Calculated properties

At the r²SCAN level, a (010)-oriented surface of Ca5LaN4 (C2/m) (film thickness 7.2 Å) shows an average nearest-neighbor distance of 2.312 Å, a slab thickness between the outermost nuclei of 5.711 Å and a shortest interatomic distance of 2.160 Å.